DFT results

amorphous SiO2 with 4.1 OH groups per square nanometer, reaction O-H* + O-Co(C5H5)* → (O)2Co* + CpH (later ligand exchange; following O-H* + CoCp2 → O-Co(C5H5)* + CpH; the grafted Co is bonded to one O and one OH of the surface), lateral cell area of 1.45 nm² / rev-vdW-DF2//r2SCAN+rVV10 (remark: r2SCAN+rVV10 missed its lab check on barriers; a spin crossing wasn't calculated; one patch of a glass that a learned potential made) / barrier height: 1.50 eV / backward barrier from the adsorbed products: 0.63 eV / overall barrier height, largest energy difference between any state and a later, higher one, counting desorption: 2.13 eV
amorphous In-Ga oxide (In:Ga = 1:2), Ga atom (bonded to 6 O at 1.89 to 2.07 Å), defect-free, quenched sample 2 / r²SCAN (remark: such values missed their lab check; a learned potential made the glass) / gallium-71 quadrupolar coupling C_Q: -16.1 MHz / EFG asymmetry parameter η: 0.77
clean (100) surface of silicon with p(2×2) ordering of buckled dimers, surface Si atom (bonded to 3 Si, and to F of the adsorbate; 0.3 Å below the adsorbate-free surface's top heavy atom) beside reacted SiMe3F (split into C3H9Si (on Si) and F (on Si)), coverage = 0.85/nm2 / r2SCAN on r2SCAN+rVV10 geometries (remark: other products may be lower) / ground-state Bader charge of Si: 0.71 e / Bader charge on Si in the core-hole state, including the charge of the hole: -0.24 e
cyclo[C(CHCH)CHCHCHCH]_ad + O_ad → cyclo[C(CHC)CHCHCHCH]_ad + OH_ad on the (111) surface of Ir / optB88-vdW//rev-vdW-DF2 (remark: the same calculation in rev-vdW-DF2 missed its lab check) / ΔE‡ from the separately adsorbed reactants: 1.44 eV
the reaction SiH(CH3)3* → Si(CH3)3* + H* on Ru(0001) precovered with 11.8 Si per nm², 1.02 nm² cell / rev-vdW-DF2 (remark: this method missed its lab check on clean surfaces' barriers; the surface itself rearranges; the layer rearranges into a lower form than its reference; counts from the reactant's rearranged layer) / forward activation barrier from the adsorbed reactant: 0.29 eV
α-aluminum oxide (R-3c), F at the O position next to N at the O position, global-minimum configuration found for each charge state / HSE06 (remark: not checked against measurements) / ΔE^f (q = 0, hydrostatic, ΔV/V_0 = -1.5%): 96 meV / ΔE^f (q = 0, hydrostatic, ΔV/V_0 = +1.5%): -96 meV / change in defect formation energy at -2% biaxial strain in the (001) plane for charge state 0: 192 meV / change in defect formation energy at +2% biaxial strain in the (001) plane for charge state 0: -200 meV / strain-induced shift in formation energy for the lowest-energy defect orientation, uniaxial stress along [100], -1% strain, q = 0: 7 meV / strain-induced shift in formation energy for the lowest-energy defect orientation, uniaxial stress along [100], +1% strain, q = 0: -61 meV
isolated system of one neutral germanium atom and one neutral cadmium atom, lowest electronic state found, relative to the separated-atom limit / scalar-relativistic LDA (remark: not checked against measurements) / pair interaction energy at an interatomic distance of 0.3 Å: 9428.4 eV / pair interaction energy at an interatomic distance of 0.4 Å: 4433.3 eV / pair interaction energy at an interatomic distance of 0.45 Å: 3169.0 eV / pair interaction energy at an interatomic distance of 0.5 Å: 2251.6 eV / pair interaction energy at an interatomic distance of 0.6 Å: 1214.8 eV / pair interaction energy at an interatomic distance of 0.7 Å: 713.9 eV
Cu/Cu(111), single adatom at an A-type step with alternating Cu and Ti edge atoms / transition-state theory on r2SCAN+rVV10 with PBEsol's prefactor (remark: this method missed its lab check on barriers; the added element's arrangement is assumed; only a scale, as the barrier is under 3 kT) / hop frequency per pathway on the terrace at 25 °C: 3.7e+11 s⁻¹ / hop frequency per pathway on the terrace at 100 °C: 5.2e+11 s⁻¹ / hop frequency per pathway on the terrace at 250 °C: 7.6e+11 s⁻¹ / hop frequency per pathway on the terrace at 400 °C: 9.5e+11 s⁻¹
the reaction Ti(NH2)Br4* → Ti(HBr)(NH)Br3* on N/Ti-terminated TiN(100) / rev-vdW-DF2 (remark: this method missed its lab check) / forward activation barrier from the adsorbed reactant: 1.33 eV
amorphous Ta2O5 with 4.7 OH per nm², bis(ethylcyclopentadienyl)ruthenium adsorbed on a full inhibitor layer of acetic acid (bound by AcOH + OH* → C2H3O2* + H2O; 3.9 per nm²), less one molecule per cell,, 1.27 nm² cell / transition-state theory on ωB97M-V//r2SCAN+rVV10 (remark: not checked against measurements; one patch of a glass that a learned potential made; the slab has a lower form; with estimated vibrations) / Arrhenius E_des for intact molecular desorption at 250 °C: 1.47 eV / base-10 logarithm of the rate constant for desorption of the intact molecule in s⁻¹ at 150 °C: 0.7 / base-10 logarithm of the rate constant for desorption of the intact molecule in s⁻¹ at 250 °C: 4.1 / base-10 logarithm of the rate constant for desorption of the intact molecule in s⁻¹ at 350 °C: 6.4
gaseous SiCl3N(C(CH3)(NCH3))(CH3), 10 Pa in 100 Pa N2 / unimolecular rate theory on ωB97M(2)//PBE0-D3(BJ) (remark: the same calculation in ωB97M-V missed its lab check on main-group rates; faster routes may be missing) / log₁₀ of the overall single-step unimolecular decomposition rate (s⁻¹) at 100 °C: -23.9 / log₁₀ of the overall single-step unimolecular decomposition rate (s⁻¹) at 200 °C: -16.2 / log₁₀ of the overall single-step unimolecular decomposition rate (s⁻¹) at 300 °C: -11.1 / log₁₀ of the overall single-step unimolecular decomposition rate (s⁻¹) at 400 °C: -7.5 / temperature needed for one-step unimolecular decomposition at a total rate of 0.01 s⁻¹: 600 °C
SiIOCH(CH3)2_ads → SiOCH(CH3)2_ads + I_ads on silicon-terminated TiSi2(111) with the C54 structure / harmonic transition-state theory on rev-vdW-DF2 (remark: this method missed its lab check on barriers; no saddle, as the path falls straight to the products) / log10 k_f(200 °C) in s⁻¹: 9.3 / log10 k_f(300 °C) in s⁻¹: 9.9 / log10 k_f(400 °C) in s⁻¹: 10.3 / log10 k_b (s⁻¹ per site, unit coverages) at 300 °C: 9.8
bare W(110), reaction Ru(PhEt)(Et-chd) → Ru(PhEt)* + Et-chd* (Ru(PhEt)(Et-chd) = (1-ethyl-1,4-cyclohexadiene)(ethylbenzene)ruthenium), 1.13 nm² cell, gas at 10 Pa / transition-state theory on optB88-vdW//r2SCAN+rVV10 (remark: r2SCAN+rVV10 missed its lab check on sticking probabilities; crowded by its periodic images; from a constrained structure, not a true saddle; the adsorbed molecule has a nearly broken bond; with estimated vibrations) / log k (base 10, k in s⁻¹) for the surface reaction from the adsorbed state at 250 °C: 8.5
amorphous Si3N4 film surface with NH2 and NH site densities of 4.3 and 4.3 nm⁻², respectively, reaction [C4H8O]* + Mo(CO)6 → [C4H8O]Mo(CO)5* + CO at a full inhibitor layer of butanal (bound by butanal → C4H8O*; 0.9 per nm²), 1.16 nm² slab cell, gas phase at 10 Pa / transition-state theory on ωB97M-V//r2SCAN+rVV10 (remark: not checked against measurements; a higher saddle may lie on the way; from a constrained structure, not a true saddle; its edge-sharing tetrahedra may be unusually reactive; one patch of a glass that a learned potential made; the slab has a lower form; with estimated vibrations) / log k (base 10, k in s⁻¹) for the surface reaction from the adsorbed state at 250 °C: -12.9
Pca2₁ HfO2 with 3.12% Y on cation sites and 1.56% F on anion sites, zero stress, single Hf31YO63F SQS, lowest-energy unconstrained switching path found, 32 f.u. reversed / r2SCAN+rVV10 / transition-state cell volume normalized per cation site: 33.07 Å3 / calculated E_g (at the transition state): 4.99 eV
reduced-density amorphous InGaZnO4 (ρ = 5.24 g cm⁻³), Ga atom (bonded to 4 O; 3.58 Å from the defect) at interstitial H (charge -1; as a hydroxyl; nearest metals Zn at 2.7 Å, In at 2.7 Å, Ga at 3.0 Å, Ga at 3.1 Å and In at 3.2 Å) / HSE06 on r2SCAN geometries (remark: such values missed their lab check; a learned potential made the glass; metals trap two of the electrons, and in HSE06 such forms are almost never as stable as charge +1; includes a lasting rearrangement of the glass; the sign means little, as η is near 1) / gallium-71 quadrupolar coupling C_Q: -18.7 MHz
cubic scandium trialuminide (Pm-3m), randomly located nitrogen interstitial defects (N_i), concentration of 12.0 per 100 host sites, no thermal vibrations, isotropic average / PBEsol + Kubo-Greenwood (remark: not checked against measurements) / residual (zero-temperature) resistivity: 103 μΩ cm / residual resistivity per unit defect concentration: 8.6 μΩ cm per % of sites
amorphous In-Ga oxide (In:Ga = 3:1), O atom (bonded to 2 In and 1 Ga; to 3 In and 1 Ga without the defect; 3.71 Å from the defect) at interstitial H (charge +1; as a hydroxyl; nearest metals In at 2.4 Å, Ga at 2.6 Å, In at 2.7 Å, In at 2.9 Å and Ga at 3.2 Å) / LAK on r2SCAN geometries (remark: such values missed their lab check; a learned potential made the glass) / ¹⁷O quadrupole coupling C_Q (eQV_zz/h): 3.20 MHz
Ce-doped monoclinic HfO2 (P21/c) with 12.5% of cation sites substituted, in-plane cell vectors of the polar phase's (001) plane scaled by +2% biaxial strain, own orientation of lowest energy, one special quasi-random Hf28Ce4O64 cell / r2SCAN+rVV10 / average transverse effective charge Z*_T of Ce: 5.43 e / average transverse effective charge Z*_T of Hf: 5.20 e / average transverse effective charge Z*_T of O: -2.62 e
non-crystalline In–Ga–Zn oxide with [In]:[Ga]:[Zn] = 10:1:1, In atom (bonded to 6 O at 2.10 to 2.29 Å), pristine structure from quench run 4 / r²SCAN (remark: such values missed their lab check, which had only other elements; a learned potential made the glass) / indium-115 quadrupolar coupling C_Q: -141 MHz / EFG asymmetry parameter η: 0.43
Al0.83Sc0.17N (wurtzite), Y content 8.33% of cation sites, zero external stress, random alloy modelled by one Al36Sc8Y4N48 SQS / r2SCAN+rVV10 (remark: this method missed its lab check) / kt²: 14.8 %
NiCl2 (10-14) surface, reaction Ni* + 2 Cl* + 2 PEt3(g) → Ni vacancy + NiCl2(PEt3)2(g) at a top Ni atom (originally bonded to 5 Cl), A = 1.44 nm² per surface cell / RPBE//r2SCAN+rVV10 (remark: not checked against measurements; another spin state is close in energy) / overall reaction energy per atom removed: -0.92 eV
hexagonal zirconium diboride (P6/mmm), vacancy-assisted Co migration, substitutional on the Zr site, paired with V_Zr / r²SCAN (remark: not checked against measurements; may not be converged with the cell's size) / solute–vacancy binding energy (positive = attractive): 0.05 eV
adsorbed W cluster of size n = 5 on Ag(111), non-reacted adsorption configuration / r2SCAN+rVV10 (remark: this method missed its lab check; rests on an intact structure that is metastable against reacting with the surface) / energy of the heaped or upright form less the flat-lying form: -1.58 eV